encounter complex for gas-phase conversion of CuI and Al(CH3)2Cl into CuCl and Al(CH3)2I by ligand exchange, calculated as a singlet; PBE0-D3(BJ)//ωB97X-D3(BJ) (remark: not checked against measurements); H − H(separated reactants) at 298 K -126.2 kJ mol⁻¹
amorphous In-Ga-O with In:Ga = 3:1, In atom (bonded to 6 O; 3.70 Å from the defect) at an O vacancy holding one H (charge +1; as H on metal; the missing O was bonded to 3 In and 1 Ga; nearest metals In at 2.1 Å, Ga at 2.2 Å, In at 2.2 Å, In at 2.5 Å and In at 3.4 Å); DFT (r2SCAN) (remark: such values missed their lab check, which had only other elements; a learned potential made the glass); QCC C_Q for In-115 165 MHz; asymmetry ηQ of the quadrupole coupling tensor 0.60
Rh(EtCp)(CO)2 adsorbed on Rh(111) precovered with 7.6 O per nm², simulation cell of 1.57 nm² in the surface plane; rev-vdW-DF2 (remark: this method missed its lab check on clean surfaces; the layer rearranges into a higher form than its reference, and a lower one may exist; the layer has a lower arrangement that the search missed; the search may have missed a lower arrangement of the layer); adsorption energy ΔE_ads (exothermic negative) -2.47 eV
amorphous oxide with a metal composition of In:Ga:Zn = 1:3:6, O atom (bonded to 1 Ga and 3 Zn at 1.84 to 2.14 Å), pristine structure from quench run 7; HSE06 on r2SCAN geometries (remark: such values missed their lab check; a learned potential made the glass); ¹⁷O quadrupole coupling C_Q (eQV_zz/h) -2.35 MHz
polar orthorhombic (Pca21) HfO2 with Nd on 6.25% of the cation sites and compensating vacancies on 1.56% of the O sites, clamped to the polar phase's (111) plane at 0% biaxial strain, in its own lowest orientation, one quasi-random Hf30Nd2O63 cell; r2SCAN+rVV10 (remark: not checked against measurements; 4f levels left out); calculated band gap Eg (counting any defect levels) 3.86 eV
Cl2 on unpassivated AlN(10-10), associative (non-dissociative) adsorption at 1.08 nm⁻²; RPBE-D3//r2SCAN+rVV10 (remark: not checked against measurements; at best metastable, as a reacted form is lower in r2SCAN+rVV10); adsorbate binding energy Eb (more negative = stronger binding) -1.17 eV
dangling-bond Si atom (neighbours: two N, one O) exchanged for Sb, near the interface of Si4O5N2 on Si(001), within non-crystalline Si4O5N2, 4.1 Å from interface no. 1; hybrid DFT (HSE06) (remark: one site in one model); total spin magnetization in charge state -1 1 Bohr magnetons; length of the shortest bond formed by the Sb atom, with N, charge state -1 2.020 Å; IAO atomic charge of Sb for the defect in charge state -1 0.91 e; largest atomic Hirshfeld spin population, on Sb, charge state -1 0.71 Bohr magnetons
surface-fluorinated rutile-type SnO2(110) with an areal F density of 9.3 nm⁻², reaction Sn(tfac)* + 3 F* → Sn vacancy + SnF3(tfac)(g) (tfac = trifluoroacetylacetonate) at a top Sn atom (originally bonded to 5 O and 1 F), lateral cell area of 1.29 nm²; r2SCAN+rVV10 (remark: not checked against measurements; sensitive to the slab's thickness); etch product desorption energy 5.43 eV
magnesium oxide, complex of substitutional Sc on the Mg site and H at an interstitial site, charge +1, spin 1/2, about C3v symmetry, nucleus: Mg with 6 O at 2.08 to 2.11 Å, 3.38 Å from the atom with the most spin, mean of 3 alike; r2SCAN on HSE06 geometries (remark: this charge is never the stable one; the isotropic part lacks core polarization); ²⁵Mg isotropic hyperfine coupling constant -0.67 MHz; ²⁵Mg axial hyperfine parameter b (A∥ = a + 2b) -0.20 MHz
amorphous SiO2 with 1.4 free OH per nm², recoil ejection of Si from the surface, kick along the outward normal to the Si atom, which has 4 Si-O bonds to the surface and lies 1.27 Å below the highest atom, 1.45 nm² cell at 0 K; DFT (r2SCAN) (remark: not checked against measurements; a learned potential made the glass); energy required to fully detach neutral Si without re-optimisation of any atomic positions 19.47 eV
rutile titanium dioxide in No. 136, substitutional Ta on the Ti site, total magnetic moment 0 μB for q = +1 and 1 μB for q = 0; hybrid DFT (HSE06) (remark: depends on the cell's size; the host also self-traps holes; such values missed their lab check); free-to-bound emission linewidth at 0 K (hole capture in charge state 0) 0.55 eV
cubic scandium oxide, complex of an O vacancy and H at an interstitial site, charge 0, C1 symmetry, atom: the defect's H, with 4 Sc as neighbours; DFT (r2SCAN) (remark: the H fills the vacancy); Einstein frequency along the stiffest axis (all other atoms fixed) 1286 cm^-1; Einstein wavenumber along the intermediate principal axis (all other atoms fixed) 984 cm^-1; Einstein wavenumber along the softest principal axis (all other atoms fixed) 664 cm^-1
WCl5(g) + 5/2 H2O(g) → W(s) + 5/4 O2(g) + 5 HCl(g); r2SCAN+rVV10//rev-vdW-DF2 (remark: this method missed its lab check, putting depositions too far uphill); reaction energy from total electronic energies 6.97 eV; ΔG_rxn (200 °C, each gas at 1 bar) 4.87 eV; ΔG_rxn (300 °C, each gas at 1 bar) 4.54 eV; ΔG_rxn (400 °C, each gas at 1 bar) 4.20 eV
polar o-ZrO2 with 6.25% of the cations replaced by La and 1.56% of the O sites left vacant as compensation, lattice-matched to the polar phase's (001) plane under -1% biaxial strain, own minimum-energy orientation, cation disorder from a single Zr30La2O63 SQS; DFT (LDA) (remark: not checked against measurements); film energy relative to the polar orthorhombic phase (Pca2_1) film 0.0 meV per formula unit
clean NiSi(010) surface (indexed in Pnma with b as the shortest axis), Ru atom (bonded to H and 6 C, and to 2 Si and Ni of the surface) of intact adsorbed Ru(EtCp)2, adsorption density 0.44 nm⁻²; PBEsol ΔSCF on r2SCAN+rVV10 geometries (remark: its lab check passed, but had no case like this; the thin slab distorts; the surface is metastable, as it has a lower form; partly dissociated, with a bond stretched by over 18%; its calibration, in a metal, may not carry over; less sure for a transition metal in a compound); Ru 3d5/2 binding energy (referenced to the Fermi level, calibrated to one measured line) 279.96 eV
2H-tungsten diselenide in No. 194, complex of substitutional O on the Se site and a W vacancy, 2H polytype, at the measured lattice, charge -2, C1 but nearly Cs symmetry, local vibrational mode: the 2nd highest of 3, an asymmetric W-O-W stretch; hybrid DFT (HSE06) (remark: the ground state's spin is unsure); ω_harm (72-site cell, 1 k-point) 464 cm^-1